Computed values

The (11-20) surface of GdGa2 (P6/mmm) (8.4 Å film) was studied in HSE12s, where its density of states within about 0.2 eV of the Fermi energy equals 0.618 states/eV per atom, its electron spin polarization in an energy window around EF equals -11.81 % and its maximum spin magnetic moment on a single atom equals 7.282 μ_B. Within DFT-LDA, YNiZnSi2 (I-4m2) is found to have a density of states within about 0.2 eV of the Fermi energy of 0.230 states/eV per atom. tetragonal Ga4PtIr3(110) surface (P4/mmm, No. 123) (10.3 Å slab) was studied in GGA-PBEsol, where its density of states within about 0.2 eV of the Fermi energy equals 0.394 states/eV per atom. Within GGA-PBEsol, rhombohedral ordered LaP0.5As0.5 (R-3m, No. 166) is found to have a density of states within about 0.2 eV of the Fermi energy of 0.126 states/eV per atom. The (110) surface of CaCuO2 (Cmmm) (18.9 Å film) was studied in HISS, where its density of states within about 0.2 eV of the Fermi energy equals 0.150 states/eV per atom. tetragonal Bi2AuCa(101) surface (P4/nmm, No. 129) (12.6 Å slab) was studied in r²SCAN, where its density of states within about 0.2 eV of the Fermi energy equals 0.357 states/eV per atom. Within LDA (VWN), a sheet of hexagonal TiTe2 (P63mc, No. 186) (4-layer stack) is found to have a density of states within about 0.2 eV of the Fermi energy of 0.522 states/eV per atom. Within r²SCAN+SOC, tetragonal V2Ta3C5 (I4/mmm, No. 139) is found to have a density of states within about 0.2 eV of the Fermi energy of 0.488 states/eV per atom. rhombohedral Mn6Nb7(10-11) surface (R-3m, No. 166) (8.4 Å slab) was studied in GGA-PBEsol, where its density of states within about 0.2 eV of the Fermi energy equals 1.352 states/eV per atom, its electron spin polarization in an energy window around EF equals 6.47 % and its maximum spin magnetic moment on a single atom equals 3.181 μ_B. Experiment gives Pb3U (Pm-3m) an ordered moment of 1.7 μB (AuCu3 type, for U, neutron diffraction or Mössbauer). AuCu3-type Pb3U was studied in GGA-PBEsol (remark: not the ground state), where its density of states within about 0.2 eV of the Fermi energy equals 2.602 states/eV per atom, its mean magnitude of the group velocity on the Fermi surface equals 1.399 10⁵ m/s, its electron spin polarization in an energy window around EF equals 69.41 % and its maximum spin magnetic moment on a single atom equals 2.328 μ_B. Within WC, L21 AlCu2Ti(110) surface (8.4 Å slab) is found to have a density of states within about 0.2 eV of the Fermi energy of 0.638 states/eV per atom. Within r²SCAN, tetragonal Zn2AgPd(110) surface (P4/mmm, No. 123) (4.0 Å slab) (remark: doubtful) is found to have a density of states within about 0.2 eV of the Fermi energy of 0.353 states/eV per atom. Within GGA-PBEsol, the (110) surface of TiHg (P4/mmm) (12.7 Å film) (remark: doubtful) is found to have a density of states within about 0.2 eV of the Fermi energy of 0.922 states/eV per atom, an electron spin polarization in an energy window around EF of -6.88 % and a maximum spin magnetic moment on a single atom of 1.047 μ_B. A (110) film of Au2La (approximately 8 Å thick, with Ag on the outermost Au sites) was studied in BEEF-vdW, where its density of states within about 0.2 eV of the Fermi energy equals 0.856 states/eV per atom. tetragonal Zn4Rh5Si(110) surface (P4/mmm, No. 123) (8.3 Å slab) was studied in r²SCAN, where its density of states within about 0.2 eV of the Fermi energy equals 0.502 states/eV per atom. Within HSE, Ru2PtCuAl2 (P4/mmm) is found to have a density of states within about 0.2 eV of the Fermi energy of 0.736 states/eV per atom. Within GGA-PBEsol, tetragonal Al4CuMo (P4/mmm, No. 123) is found to have a density of states within about 0.2 eV of the Fermi energy of 0.448 states/eV per atom, a G_VRH of 28.17 GPa, an E_Hill of 77.70 GPa, a C11 of 118.3 GPa, a C12 of 111.2 GPa and a C13 of 87.22 GPa. orthorhombic WV(001) surface (Imma, No. 74) (4.3 Å slab) was studied in GGA-PBEsol, where its density of states within about 0.2 eV of the Fermi energy equals 1.477 states/eV per atom. Within N12, Cu5GaAl2 (I4/mmm) is found to have a density of states within about 0.2 eV of the Fermi energy of 0.205 states/eV per atom. Within r²SCAN+SOC, tetragonal ZnMoNb2(110) surface (P4/mmm, No. 123) (11.5 Å slab) is found to have a density of states within about 0.2 eV of the Fermi energy of 0.730 states/eV per atom. Within r²SCAN, full-Heusler SnMnNi2 is found to have a density of states within about 0.2 eV of the Fermi energy of 0.502 states/eV per atom, a mean magnitude of the group velocity on the Fermi surface of 5.717 10⁵ m/s, an electron spin polarization in an energy window around EF of -23.16 % and a maximum spin magnetic moment on a single atom of 3.834 μ_B. tetragonal Pd2Pt2Ca2P3(100) surface (I-4m2, No. 119) (8.2 Å slab) was studied in HSE, where its density of states within about 0.2 eV of the Fermi energy equals 0.370 states/eV per atom. Within GGA-PBEsol, tetragonal CuAu3(100) surface (I4/mmm, No. 139) (5.9 Å slab) (remark: doubtful) is found to have a density of states within about 0.2 eV of the Fermi energy of 0.331 states/eV per atom. tetragonal In2Pd4La(101) surface (I4/mmm, No. 139) (13.1 Å slab) was studied in optB86b-vdW, where its density of states within about 0.2 eV of the Fermi energy equals 0.492 states/eV per atom. The (010) surface of Cu2GeSeTe2 (Imm2) (12.3 Å film) was studied in rVV10 (remark: doubtful), where its density of states within about 0.2 eV of the Fermi energy equals 0.304 states/eV per atom. tetragonal IrV8(100) surface (I4/mmm, No. 139) (8.9 Å slab) was studied in HSE, where its density of states within about 0.2 eV of the Fermi energy equals 0.645 states/eV per atom. Within TM, hexagonal Pt6FeV2 (P-62m, No. 189) (remark: not the ground state) is found to have a density of states within about 0.2 eV of the Fermi energy of 0.728 states/eV per atom, an electron spin polarization in an energy window around EF of -1.65 % and a maximum spin magnetic moment on a single atom of 2.960 μ_B. Within DFT-LDA, cubic Co(111) surface (Fm-3m, No. 225) (8.0 Å slab) is found to have a density of states within about 0.2 eV of the Fermi energy of 0.838 states/eV per atom, an electron spin polarization in an energy window around EF of -59.68 %, a maximum spin magnetic moment on a single atom of 1.690 μ_B and an orbital magnetic moment μL of the most magnetic species of 0.053 μ_B. The (010) surface of CoPt3Ni2 (Cmmm) (5.7 Å film) was studied in r²SCAN, where its density of states within about 0.2 eV of the Fermi energy equals 0.988 states/eV per atom, its electron spin polarization in an energy window around EF equals -61.29 % and its maximum spin magnetic moment on a single atom equals 2.260 μ_B. monoclinic Ga2Sr2Ge (C2/m, No. 12) was studied in r²SCAN, where its density of states within about 0.2 eV of the Fermi energy equals 0.310 states/eV per atom. tetragonal RhTa(101) surface (P4/mmm, No. 123) (13.7 Å slab) was studied in r²SCAN+SOC, where its density of states within about 0.2 eV of the Fermi energy equals 0.641 states/eV per atom. tetragonal ZnCrTi2(110) surface (P4/mmm, No. 123) (10.8 Å slab) was studied in TM, where its density of states within about 0.2 eV of the Fermi energy equals 1.267 states/eV per atom.